According to r2SCAN meta-GGA, the Σ39 (752)[-111] symmetric tilt grain boundary in fcc Ir has a nearest-neighbour Ir–Ir spacing (minimum) of 2.44 Å.